Computed values

Task: estimate the LDA result for orthorhombic intermetallic La3Cu2Sn2(100) in Immm (film thickness 10.9 Å).
Answer: N(E) within ~0.2 eV of E_F 1.284 states/eV per atom and maximum local spin moment 0.000 μB

Task: estimate the PBEsol result for rhombohedral intermetallic SrCu3(11-20) in R-3m (film thickness 8.3 Å).
Answer: N(E) within ~0.2 eV of E_F 0.418 states/eV per atom

Task: estimate the HSE06 result for a (110)-oriented surface of tetragonal Au3InSb2 (gold indium antimonide) in I4/mmm (film thickness 8.4 Å) (remark: doubtful).
Answer: N(E) within ~0.2 eV of E_F 0.367 states/eV per atom

Q: What does HSE06 give for a thin (10-10)-oriented layer of intermetallic Fe3Al (thickness ≈ 9 Å, indexed as {10-10} in the underlying hexagonal cell, Mn substituted for the outermost Fe)?
A: The N(E) within ~0.2 eV of E_F is 0.313 states/eV per atom, the spin polarization ratio near the Fermi energy is -24.53 % and the maximum local spin moment is 3.652 μB.

Task: estimate the r2SCAN result for orthorhombic intermetallic Mg2LaPd(110) in Cmcm (film thickness 11.9 Å).
Answer: N(E) within ~0.2 eV of E_F 0.727 states/eV per atom

Q: What does PBEsol give for a thin (100)-oriented layer of intermetallic YIn6 (about 10 Å thick, with zinc in place of the outermost indium)?
A: The N(E) within ~0.2 eV of E_F is 0.660 states/eV per atom.

Task: estimate the WC result for a (111) film of Ti3Ga (about 9 Å thick, with Al for the outermost Ga).
Answer: N(E) within ~0.2 eV of E_F 1.188 states/eV per atom, spin polarization ratio near the Fermi energy 10.60 % and maximum local spin moment 0.416 μB

Q: What does r2SCAN give for Au5Ag4 in I4/mmm?
A: The N(E) within ~0.2 eV of E_F is 0.256 states/eV per atom.

Q: What does HSE06 give for monoclinic intermetallic Ti8Ir2Ga(110) in C2/m (film thickness 4.1 Å)?
A: The N(E) within ~0.2 eV of E_F is 0.565 states/eV per atom.

Task: estimate the r2SCAN result for B19′ PdTi.
Answer: N(E) within ~0.2 eV of E_F 1.000 states/eV per atom and Fermi-surface average of v_F 3.051 10⁵ m/s

Q: What does HSE06 give for cubic intermetallic MgPtCuIn(110) in F-43m (film thickness 9.0 Å) (remark: doubtful)?
A: The N(E) within ~0.2 eV of E_F is 0.222 states/eV per atom.

Q: What does PBEsol+SOC give for tetragonal intermetallic MnCoZn2 in I4/mmm?
A: The N(E) within ~0.2 eV of E_F is 0.496 states/eV per atom, the maximum local spin moment is 3.306 μB and the maximum absolute local orbital moment is 0.073 μB.

Q: What does vdW-DF-cx give for L21 AlPd2Sc(110) (film thickness 8.9 Å) (remark: doubtful)?
A: The N(E) within ~0.2 eV of E_F is 0.570 states/eV per atom.

Task: estimate the PBEsol+SOC result for a (100)-oriented surface of tetragonal SmCuSb2 (samarium copper antimonide) in P4/nmm (film thickness 4.3 Å).
Answer: N(E) within ~0.2 eV of E_F 2.712 states/eV per atom, maximum local spin moment 5.471 μB and maximum absolute local orbital moment 1.986 μB

Task: estimate the HSE06 result for a (001)-oriented surface of tetragonal NbNi4P2 (niobium nickel phosphide) in P42/mnm (film thickness 5.3 Å).
Answer: N(E) within ~0.2 eV of E_F 0.481 states/eV per atom

Task: estimate the r2SCAN result for tetragonal intermetallic Ca5PdAg4(110) in P4/mmm (film thickness 5.1 Å).
Answer: N(E) within ~0.2 eV of E_F 0.549 states/eV per atom

Q: What does r2SCAN give for a (111)-oriented surface of cubic Mg2Rh6C (magnesium rhodium carbide) in Fm-3m (film thickness 13.6 Å)?
A: The N(E) within ~0.2 eV of E_F is 0.757 states/eV per atom.

Q: What does HSE06 give for trigonal intermetallic Sc2HfIr2(11-20) in P-3m1 (film thickness 6.7 Å)?
A: The N(E) within ~0.2 eV of E_F is 0.686 states/eV per atom.

Q: What does r2SCAN give for tetragonal intermetallic MgRh5Zn4(110) in P4/mmm (film thickness 8.5 Å) (remark: doubtful)?
A: The N(E) within ~0.2 eV of E_F is 0.684 states/eV per atom.

Q: What does r2SCAN give for a (100)-oriented surface of tetragonal Ti3Ge2 (titanium germanide) in P4/mbm (film thickness 6.7 Å)?
A: The N(E) within ~0.2 eV of E_F is 1.215 states/eV per atom.

Task: estimate the PBEsol result for orthorhombic intermetallic Co2Pd2Ni3 in Imm2.
Answer: N(E) within ~0.2 eV of E_F 1.104 states/eV per atom, spin polarization ratio near the Fermi energy -73.74 % and maximum local spin moment 1.885 μB

Q: What does r2SCAN give for a (10-10)-oriented surface of hexagonal Ti2InN (titanium indium nitride) in P63/mmc (film thickness 13.2 Å)?
A: The N(E) within ~0.2 eV of E_F is 0.745 states/eV per atom.

Task: estimate the BEEF-vdW result for a thin (010)-oriented layer of intermetallic MnIr5 (about 11 Å thick, with cobalt in place of the outermost iridium).
Answer: N(E) within ~0.2 eV of E_F 1.448 states/eV per atom, spin polarization ratio near the Fermi energy -19.51 % and maximum local spin moment 2.412 μB

Task: estimate the vdW-DF-C09 result for a (010)-oriented surface of orthorhombic HfCoSi (hafnium cobalt silicide) in Pnma (film thickness 3.8 Å).
Answer: N(E) within ~0.2 eV of E_F 0.976 states/eV per atom